Cu₇Ru [No. 225] by optB88-vdW (remark: doubtful: it includes the strain energy of another functional's geometry) => formation energy 0.2 eV/atom
HfNb₄ [No. 12] by DFT-LDA => average DOS within approximately ±0.2 eV of the Fermi level 1.442 states/eV per atom
W₃GaC₂ [No. 194], -2.4% biaxial strain in the (0001) plane by r2SCAN meta-GGA => lattice parameter a 2.992 Å, cell parameter along the c axis 18.75 Å, ρ 14.75 g/cm3, nearest-neighbor distance averaged over all atoms 2.225 Å, distance from gallium to the closest atom in its first coordination shell 2.773 Å, longest Ga bond length in the first coordination shell 2.992 Å
Ag₁₂NiIn₃ [No. 123] by SevenNet-l3i5 (machine-learned potential) => lowest ω_opt(Γ) (< 0 if imaginary) 24.71 cm^-1
SrPd2ZnAl [I-4m2] by r2SCAN meta-GGA (remark: doubtful: the k-mesh, or the interpolation on it, may be too coarse) => lattice parameter a 4.217 Å, cell parameter along the c axis 11.24 Å
PtNi₂Ge₄ [No. 166], +2.4% biaxial strain in the (0001) plane by HSE06 hybrid DFT => average DOS within approximately ±0.2 eV of the Fermi level 0.265 states/eV per atom, strain energy 15.02 meV/atom, average in-plane normal stress (+ tensile, − compressive) 6.324 GPa
Cs₂Rb₂TeSe [No. 74] by HSE06 hybrid DFT => calculated energy band gap 2.7 eV
ZrTiSe₄ [No. 10] by revTPSS => average DOS within approximately ±0.2 eV of the Fermi level 0.156 states/eV per atom
RbYIn₂I₆ [No. 146] by GW (G0W0 from r2SCAN) => calculated energy band gap 4.3 eV
LaAg4In [Cmmm] by r2SCAN meta-GGA => calculated energy band gap 0.0 eV
Nb₃Ru₅Ni₄ [No. 47] by r2SCAN meta-GGA => formation energy -0.2 eV/atom
CoAgCu6 [P2/m] by r2SCAN meta-GGA => lattice parameter a 4.499 Å, unit-cell edge length b 2.605 Å, cell parameter along the c axis 8.532 Å, ρ 9.258 g/cm3, nearest-neighbor distance averaged over all atoms 2.531 Å, lattice angle β of the conventional cell 100.5 °
La2SnBr2 [R-3m] by PET-OMat-S+D3(BJ) (machine-learned potential) (remark: without LO-TO splitting) => highest Γ-point phonon frequency 157 cm^-1
CaIn₂Te₄ [No. 97] by HSE06 hybrid DFT => mean atomic volume 34 Å3/atom
Sc6Ru3Pd2 [Immm] by PBEsol+DMFT => maximum dynamically screened moment of a d shell in the paramagnetic state 0.057 Bohr magnetons, max. d-shell μ_inst 1.412 Bohr magnetons, quasiparticle mass enhancement 1/Z 1.027
HfRhCoGa [No. 216], +3.6% shear strain between [110] and [001] by AM05 => average DOS within approximately ±0.2 eV of the Fermi level 0.614 states/eV per atom, average electron speed at the Fermi level 3.245 10⁵ m/s, DOS spin polarization near E_F 18.45 %, maximum local spin moment 0.632 Bohr magnetons
NaHSe [No. 99] by HSE06+D3(BJ) => energy at which optical absorption first reaches 10 per micrometre 4.513 eV, R at 589 nm 8.544 %, refractive index at a wavelength of 589 nm 1.826, extinction coefficient at 589 nm 0.000, refractive index at a wavelength of 193 nm 2.462, extinction coefficient at 193 nm 0.841
In₂S₃ [No. 9], -4.5% uniaxial strain along [010], other dimensions held by DFT (PBEsol) => m_e* 0.18 m_e
AsNO [No. 24], on the lattice of PNO by HSE06 hybrid DFT => incompressibility 79 GPa
NpP [No. 221] by mBEEF => formation energy -0.4 eV/atom
Ga₃In₄As₄Sb₃ [No. 160] by r2SCAN meta-GGA => mean atomic volume 29 Å3/atom
Ti₃Cr₂C₂N₃ [No. 107], at 8 GPa by r2SCAN meta-GGA => net magnetic moment μ 0.5 μ_B/atom
Rb₄K₈SbAsBi₂ [No. 44], at 4 GPa by PBE0 => calculated energy band gap 1.6 eV
Ca₂Pt₂Al [No. 71] by HSE06 hybrid DFT => calculated energy band gap 0.0 eV
NbMn2Ga [Fm-3m], spins alternating (110) planes by HSE06 hybrid DFT => net magnetic moment μ 0.0 μ_B/atom
Ag4Al3 [I4mm], +2.4% biaxial strain in the (001) plane, other dimensions held by r2SCAN meta-GGA => strain energy 12.38 meV/atom, average in-plane normal stress (+ tensile, − compressive) 4.536 GPa
Sc₃RhNi₂Ge₃ [No. 38], +6.75% shear strain between [001] and [010] by AM05 => average DOS within approximately ±0.2 eV of the Fermi level 0.515 states/eV per atom
K₂PdS₂ [No. 36] by r2SCAN meta-GGA => incompressibility 37 GPa
BaHfAsPO₈ [No. 8], +2.4% biaxial strain in the (100) plane by DFT (PBEsol) => average in-plane normal stress (+ tensile, − compressive) 3.403 GPa
Fe₇Ni [No. 139] by EAM (force field) => second-order elastic constant C44 113.8 GPa, isotropic Poisson ratio (VRH) 0.307, aggregate compressional wave velocity V_P 5.732 km s⁻¹, transverse acoustic velocity v_T in polycrystalline form 3.023 km s⁻¹, Debye temperature from elastic wave velocities 443.0 K
Ge₇Si₂C [No. 160], at 3 GPa by r2SCAN meta-GGA => lattice parameter a 3.789 Å, cell parameter along the c axis 46.72 Å, ρ 4.945 g/cm3, nearest-neighbor distance averaged over all atoms 2.274 Å, distance from germanium to the closest atom in its first coordination shell 1.993 Å, longest Ge bond length in the first coordination shell 2.409 Å
Mo [No. 191] by SCAN => average DOS within approximately ±0.2 eV of the Fermi level 1.288 states/eV per atom, average electron speed at the Fermi level 4.143 10⁵ m/s